Calculated properties

Ga2AlSb3 in Imm2, #44
functional: PBE
calculated band gap: 0.2 eV

Ge4SSe2Te, free-standing 2D crystal
functional: HSE06@PBE
calculated band gap: 1.5 eV